DFT results

Formula  Symmetry  Case  Theory  Remark  Result
(10-12) Hf2CuN surface  P63/mmc  -  DFT (r2SCAN)  -  surface energy 1.73 J/m2
Tb2Ir2Ge  C2/c  neutral Tb vacancy  DFT (r2SCAN)  4f moments left out  total magnetic moment change ΔM upon vacancy formation 0.00 μ_B
CaSc4Rh5  P4/mmm  -  DFT (r2SCAN)  -  mean atomic volume 17.1 Å³ per atom
MgCdSn2As4  I-4  -  DFT (r2SCAN)  -  B0 54 GPa